Au3Ag (P-6m2), (11-20) surface, 4.3 Å film by DFT-r2SCAN (remark: doubtful) -> work function 5.09 eV
rhombohedral Ni3Nb (R-3m), (0001) slab, thickness t = 19.2 Å by DFT-PBEsol -> work function 4.97 eV
ZnRhHf2, film, in (110) orientation,, thickness: approx. 9 Å by HSEsol -> work function 4.32 eV
YRhPdIn (F-43m), (110) surface, 7.0 Å film by DFT-HSE06 -> work function 3.63 eV
tetragonal PdBaSi3 (I4mm), (100) slab, thickness t = 4.4 Å by DFT (LDA) -> work function 3.67 eV
VMoC (P3m1), (11-20) surface, 5.9 Å film by HSEsol -> work function 3.93 eV
orthorhombic Mo3V2Ta3 (Immm), (010) slab, thickness t = 4.5 Å by r2SCAN+SOC -> work function 4.59 eV
Co2Pt2NiAl, (110) film, about 8 Å thick, with B for the outermost Al by DFT-r2SCAN (remark: doubtful: this method may have relaxed the cell to another structure than the given one) -> work function 4.92 eV
rhombohedral CoRuTa2Si2 (R-3m), (11-20) slab, thickness t = 7.8 Å by DFT-r2SCAN -> work function 4.48 eV
tetragonal GaCuSr2O3S (P4/nmm), (100) slab, thickness t = 3.8 Å by r2SCAN+D4 -> work function 3.37 eV
GaN, (110) film, about 8 Å thick by PBEsol+SOC -> work function 4.74 eV
FeRh2Al8, (001) film, about 11 Å thick (on the ordered crystal's own axes) by DFT-PBEsol (remark: not the ground state) -> work function 4.57 eV